{"compound": "AlAu2Hf", "space_group": "Fm-3m", "method": "PBEsol", "electronic DOS in a window of about ±0.2 eV centered on the Fermi energy [states/eV per atom]": 0.299, "average vF [10⁵ m/s]": 8.105, "direction-averaged Drude plasma frequency [eV]": 5.743, "direction-averaged resistivity scaling figure of merit (ρ0λ) [10⁻¹⁶ Ω m²]": 13.45}
{"compound": "ordered Na2AgBr1.5Cl1.5", "space_group": "Amm2", "method": "PBEsol", "harmonic average of the effective mass of holes over crystal directions [m₀]": 0.683, "GH [GPa]": 12.64, "E_VRH [GPa]": 33.37, "highest Gamma-point phonon wavenumber of the calculated cell [cm-1]": 194.7, "ΔH_mix relative to Na2AgCl3 (I4/mmm) and Na2AgBr3 (I4/mmm) [meV/atom]": 6.772, "Hill-averaged Poisson ratio": 0.320}
{"compound": "ordered CdS0.4Se0.4Te0.2", "space_group": "I-4m2", "method": "PBEsol", "harmonic average of the effective mass of holes over crystal directions [m₀]": 0.167, "GH [GPa]": 15.68, "E_VRH [GPa]": 42.82, "stiffness matrix element C11 [GPa]": 80.65, "stiffness matrix element C12 [GPa]": 33.32}
{"compound": "InS2Sc", "space_group": "R3m", "method": "PBEsol", "volume [Å³/atom]": 21.5}
{"compound": "ordered LaAlTe0.5Se1.5", "space_group": "Pm", "method": "optPBE-vdW", "harmonic average of the effective mass of holes over crystal directions [m₀]": 0.338}
{"compound": "Co3Zn", "space_group": "P4/mmm", "method": "HSE06", "volume [Å³/atom]": 12.1}
{"compound": "AuTa2", "space_group": "P4/nmm", "method": "r2SCAN", "remark": "without LO-TO splitting", "top zone-centre optical mode [cm-1]": 186}
{"compound": "ordered AlAs0.5Sb0.5", "space_group": "R3m", "method": "PBEsol", "remark": "without LO-TO splitting", "top zone-centre optical mode [cm-1]": 356}
{"compound": "NbV2", "space_group": "Fd-3m", "method": "PET-OMat-S (machine-learned potential)", "volume [Å³/atom]": 15.3}
{"compound": "CoLa2Sn", "space_group": "R3m", "system": "-0.8% isotropic strain within the (11-20) plane", "method": "r2SCAN", "remark": "without LO-TO splitting", "top zone-centre optical mode [cm-1]": 183}
{"compound": "InGa2N2As", "space_group": "P3m1", "method": "MN15-L", "calculated energy band gap [eV]": 0.00}
{"compound": "Ag7Si", "space_group": "Fm-3m", "method": "PBEsol", "electronic DOS in a window of about ±0.2 eV centered on the Fermi energy [states/eV per atom]": 0.244}
{"compound": "CoNi3Cu8", "space_group": "P-3m1", "method": "PET-OMat-S (machine-learned potential)", "volume [Å³/atom]": 11.4}
{"compound": "Pd2PtAg", "space_group": "P4/mmm", "method": "PBEsol", "lowest optical-branch frequency at the BZ center (negative for an imaginary mode) [cm-1]": 86.94}
{"compound": "infinite-layer LaNiO2", "system": "under biaxial strain of -3% in the (100) plane, other dimensions fixed", "method": "HSE06", "net magnetization [μB per atom]": 0.24}
{"compound": "Ag2CdCl6Pb", "space_group": "R3", "method": "r2SCAN", "remark": "without LO-TO splitting", "top zone-centre optical mode [cm-1]": 246}